Calculated properties

rev-vdW-DF2 predicts that the dissociation of adsorbed Al(CH3)3F into adsorbed Al(CH3)2F and CH3 on the Al-terminated Al3Ta(110) surface has a stretched Al-C bond length in the TS geometry (bond breaking) of 2.93 Å, a magnitude of the imaginary frequency at the transition state in the rigid-slab approximation of 53 cm⁻¹, a Bader charge on the adsorbate in the transition state (net) of -0.89 e and a ZPE correction to the forward barrier of 0.03 eV.